Simulation summary

According to HSE06, the Ag_Zr defect in baddeleyite (zirconium dioxide) (μ_tot(q = 0) = 1 μB, μ_tot(q = -1) = 0 μB) (remark: one charge is never the lowest (negative U); the same atoms are lower as another defect; such values missed their lab check) has a 1D effective phonon energy ħΩ, charge 0, 0/-1 CCD of 34 meV, a lattice relaxation energy in charge state -1, starting from the relaxed structure of charge state 0 of 1.49 eV, a Huang–Rhys factor for lattice relaxation after the charge-state change 0 → -1, evaluated in charge state -1 of 36, a 1D effective phonon energy ħΩ, charge -1, 0/-1 CCD of 37 meV and a FWHM at 0 K of the luminescence from electron capture by a centre of charge 0 of 0.62 eV.